Calculated properties

Compound & Space group & Functional & Result \\
\hline
Sc₂AuAl₃ & R3̄m, No. 166 & DFT (r2SCAN) & magnitude of CQ(Au) 94.7 MHz; maximum gold nuclear quadrupole resonance (NQR) frequency 47.4 MHz \\
MgAuZnGa & R3m, No. 160 & DFT (r2SCAN) & magnitude of CQ(Au) 266 MHz; maximum gold nuclear quadrupole resonance (NQR) frequency 133 MHz \\
Sr2Rh3Ir2B4 & Fmmm & DFT (r2SCAN) & magnitude of CQ(Ir) 631 MHz; maximum iridium nuclear quadrupole resonance (NQR) frequency 317 MHz \\
CuAuZn₂ & Pmmn, No. 59 & DFT (r2SCAN) & magnitude of CQ(Au) 33.5 MHz; maximum gold nuclear quadrupole resonance (NQR) frequency 16.7 MHz \\
Pd₄Au₄Zn & I4/mmm, No. 139 & DFT (r2SCAN) & magnitude of CQ(Au) 99.1 MHz; maximum gold nuclear quadrupole resonance (NQR) frequency 50.7 MHz \\
Ba₅Mg₂In & Pbam, No. 55 & DFT (r2SCAN) & magnitude of CQ(In) 106 MHz; maximum indium nuclear quadrupole resonance (NQR) frequency 17.6 MHz \\
Sc₃IrGa₃Si₂ & P6̄2m, No. 189 & DFT (r2SCAN) & magnitude of CQ(Ir) 115 MHz; maximum iridium nuclear quadrupole resonance (NQR) frequency 57.4 MHz \\
SrMnIrP₂ & I4̄m2, No. 119 & DFT (r2SCAN) & magnitude of CQ(Mn) 12.8 MHz; maximum manganese nuclear quadrupole resonance (NQR) frequency 3.85 MHz; Vzz(Ir) 16.4 ×10²¹ V/m²; EFG asymmetry parameter η at the Ir site 0.00; magnitude of CQ(Ir) 324 MHz; maximum iridium nuclear quadrupole resonance (NQR) frequency 162 MHz \\